Computed values

formula; symmetry; system; theory; remark; result; measured
AgCoCl3; -; neutral Va_Ag center in a sheet, 20-atom supercell; DFT-HSE06; not the ground state; work function Φ 7.2 eV; -
La2PdGe2; C2/m, No. 12; neutral Ge_Pd center, 30-atom supercell, elemental reference states; PET-MAD-S 1.6 (machine-learned potential); -; formation energy E_f 0.8 eV; -
Zr2Ag2Si3Ge; P-4m2, No. 115; -; SOGGA; doubtful: it includes the strain energy of another functional's geometry; formation energy referenced to the P4/nmm phases of ZrAgGe2 and ZrAgSi2 8.358 meV per atom; -
CsAlTe3; P21/c, No. 14; neutral Te_i center, 40-atom supercell, elemental reference states; PBEsol+D3; doubtful: it includes the strain energy of another functional's geometry; formation energy E_f 0.4 eV; -
SrMgSe2; R-3m, No. 166; (11-20) facet, 10.3 Å slab; TASK; -; electron affinity (EA) 0.7 eV; -
InAl5P2As4; Pm, No. 6; Cd_In center, 1 out of 4; DFT-HSE06; -; theoretical E_LUMO − E_HOMO 0.000 eV; -
Hf2IrPd; C2/m, No. 12; (001) facet, 19.9 Å slab; DFT-HSE06; -; work function Φ 4.2 eV; -
Ca2Rh2Sb; C2/c, No. 15; (010) facet, 11.3 Å slab; PET-OMat-S (machine-learned potential); -; γ_surf 1.0 J m⁻²; -
ZrAg4; Immm, No. 71; (001) facet, 7.3 Å slab; vdW-DF-cx; doubtful: it includes the strain energy of another functional's geometry; γ_surf 1.3 J m⁻²; -
cesium sodium yttrium chloride (Cs2NaYCl6); Fm-3m, No. 225; -; DFT-r2SCAN; -; "theoretical maximum gap around the Fermi energy 5.707 eV; theoretical E_LUMO − E_HOMO 5.707 eV"; -
dihafnium silicide (Hf2Si); P-62m, No. 189; (10-10) facet, 6.3 Å slab; HSEsol; -; work function Φ 4.0 eV; -
Nb3VO10; Pm, No. 6; -; DFT (LDA); doubtful; hole eff. mass (directional harmonic avg.) 3.394 m0; -
InSbSSe2; P3m1, No. 156; -; HLE17; -; average electron effective mass 0.21 m0; -
Cr3Si; Pm-3n; Cd substituting for Cr, 1 in 24; rev-vdW-DF2; doubtful: it includes the strain energy of another functional's geometry; energy of substitution 4.0 eV; -
rubidium metaphosphate; P21/c, no. 14; K dopant on a Rb site, substitution level 1/8; r2SCAN+rVV10; doubtful: the cell isn't fully relaxed; energy of substitution 0.0 eV; -
TlGeF2Br; P-1, No. 2; neutral Va_Tl center, 30-atom supercell; r2SCAN+rVV10; -; "total spin moment per cell 1 Bohr magnetons; maximum local spin moment 0.186 Bohr magnetons"; -
Ti3VGeSi7; P2, No. 3; -; DFT-PBEsol; -; density of states within about 0.4 eV of the Fermi energy 0.337 states/eV per atom; -
VCdI4; C2/m; sheet, 2 layers; rVV10; -; magnetic moment 0.5 μB per atom; -
Pd2SeTe3; P21, No. 4; -; rVV10; -; avg. NN distance (Te) 2.766 angstrom; -
SrSi2-type barium disilicide; -; (001) facet, 5.0 Å slab; DFT-r2SCAN; -; "nearest-neighbor distance averaged over all atoms 2.633 angstrom; vertical distance between the film's topmost and bottommost nuclei 3.573 angstrom; shortest interatomic contact 2.311 angstrom"; -
SrMoNiP2; I-4m2, No. 119; neutral Va_P center, 25-atom supercell; HISS; -; density of states within about 0.4 eV of the Fermi energy 0.372 states/eV per atom; -
CsHgAlF6; P312, No. 149; neutral H_i center, 27-atom supercell; r2SCAN+D3(BJ)-ATM; -; "total spin moment per cell 1 Bohr magnetons; maximum local spin moment 0.309 Bohr magnetons"; -
HfTi3Se8; P1; -; MS0; doubtful: it includes the strain energy of another functional's geometry; formation energy referenced to the Pca21 phases of HfSe2 and TiSe2 6.851 meV per atom; -
Lu3Ru2Ge3; Cmcm, No. 63; (010) facet, 10.5 Å slab; DFT-r2SCAN; -; γ_surf 1.2 J m⁻²; -
ZrVSb; I4/mmm; (100) surface, 8.0 Å film; DFT-HSE06; -; density of states within about 0.2 eV of the Fermi energy 0.445 states/eV per atom; -
LiMnPO5; P-1, No. 2; -; GW (G0W0 from r2SCAN); -; "theoretical maximum gap around the Fermi energy 2.698 eV; theoretical E_LUMO − E_HOMO 2.698 eV"; -
Nb2SiSTe; P3m1, No. 156; -; rev-vdW-DF2; -; mean atomic volume 21 Å^3/atom; -
orthorhombic platinum silicide; -; (110) facet, 4.5 Å slab; GAM; -; work function Φ 4.9 eV; PtSi (Pnma): work function 5.4 eV (300 K)
MnNi2Al3; -; (110)-oriented film, thickness ≈ 8 Å, Zn substituted for the outermost Al; DFT-HSE06; -; theoretical electronic band gap 0.0 eV; -
K2NiF4-type dicalcium silicate; -; Sc_Ca center, 1 out of 18; DFT-r2SCAN; -; "total spin moment per cell 1 Bohr magnetons; maximum local spin moment 0.531 Bohr magnetons"; -
Y2Sc3In2N7; I4mm, No. 107; O_N center (next to 5 Sc and 1 Y), with 7.14% oxygen; DFT-HSE06; -; theoretical E_LUMO − E_HOMO 0.000 eV; -
nickel chloride (NiCl2); P63mc, No. 186; free-standing 2D crystal, 3 ML; rVV10; -; cleavage energy Ecl 0.3 J m⁻²; -